crystal	symmetry	case	functional	E_vac − E_CBM [eV]
(010)-oriented In2B2As3Sb surface	Cm, No. 8	9.3 Å thin film	HSE06	4.12
(010)-oriented LiLa2O3H surface	Immm, No. 71	7.5 Å thin film	BLYP	1.29